DFT results

Fe2CoPd (P4/mmm) / EAM (force field) / incompressibility 160 GPa
Mg3ZnSiGeO8 (P3m1) / PBEsol / incompressibility 123 GPa